Experimentally, Mn0.5Zn0.5Fe2O4 (alloy, spinel, Fd-3m) has a density of 5240.5 kg/m³ (powder, nanostructure, X-ray density, nanocrystalline, nominal composition, secondary Fe2O3 phase present, X-ray diffraction). Calculations on ZnMnFe4O8 (F-43m) with r2SCAN+U yield a mass density of 5.12 g/cm^3 and an energy above the lowest-energy combination of other phases of 0 meV atom⁻¹.

With r2SCAN+rVV10, we obtain for CuHg2BSe4 (I-42m) a mass density of 7.36 g/cm^3, an energy above the lowest-energy combination of other phases of 78 meV atom⁻¹ and an atomization energy per atom of 3.00 eV/atom.

Calculations on La11In8Ga12ZrO48 (F222) with r2SCAN yield a mass density of 6.38 g/cm^3, an energy above the lowest-energy combination of other phases of 27 meV atom⁻¹ and an atomization energy per atom of 5.66 eV/atom.

With r2SCAN, we obtain for Bi16TaNb15O64 (P1) a mass density of 7.38 g/cm^3, an energy above the lowest-energy combination of other phases of 23 meV atom⁻¹ and an atomization energy per atom of 5.65 eV/atom.

Calculations on CaBiMg28Cr2O32 (Cm) with HSE06 yield a mass density of 4.04 g/cm^3 and an energy above the lowest-energy combination of other phases of 171 meV atom⁻¹.

With r2SCAN+U, we obtain for Sn3WO6 (C2/c) a mass density of 6.24 g/cm^3 and an energy above the lowest-energy combination of other phases of 26 meV atom⁻¹.

When Bi4S3 (R-3m) is measured, the density is 7.97 g/cm³ (ikunolite, natural mineral, about 8% of S replaced by Se, X-ray cell). Calculations on ikunolite (Bi4S3) (R-3m) with optB86b-vdW yield a mass density of 7.83 g/cm^3, an energy above the lowest-energy combination of other phases of 31 meV atom⁻¹ and a density of states at the Fermi level of 0.16 per eV per atom.

With r2SCAN, we obtain for La2In (P-6m2) a mass density of 6.53 g/cm^3, an energy above the lowest-energy combination of other phases of 7 meV atom⁻¹, an atomization energy per atom of 3.91 eV/atom and a density of states at the Fermi level of 0.74 per eV per atom.

With r2SCAN+rVV10, we obtain for AgPS3 (C2/m) a mass density of 3.72 g/cm^3, an energy above the lowest-energy combination of other phases of -1 meV atom⁻¹ and an atomization energy per atom of 3.43 eV/atom.

Calculations on GaSb3O6 (Cmc21) with r2SCAN yield a mass density of 5.49 g/cm^3, an energy above the lowest-energy combination of other phases of 144 meV atom⁻¹ and an atomization energy per atom of 4.18 eV/atom.

With r2SCAN+rVV10, we obtain for GaSn2As (I-42d) a mass density of 5.52 g/cm^3, an energy above the lowest-energy combination of other phases of 156 meV atom⁻¹, an atomization energy per atom of 3.32 eV/atom and a density of states at the Fermi level of 0.00 per eV per atom.

With r2SCAN, we obtain for Y8Sc23VO48 (P2) a mass density of 4.23 g/cm^3, an energy above the lowest-energy combination of other phases of 39 meV atom⁻¹ and an atomization energy per atom of 7.12 eV/atom.